1T-NbS2 [P-3m1] / PBEsol+DMFT / largest lasting moment of a d shell in the paramagnet 0.157 μB / largest instantaneous moment of a d shell 1.674 μB / mass enhancement of the quasiparticles 1.115
RuCoCuGa [P4mm] / PBEsol+DMFT / largest lasting moment of a d shell in the paramagnet 0.607 μB / largest instantaneous moment of a d shell 1.527 μB / mass enhancement of the quasiparticles 1.696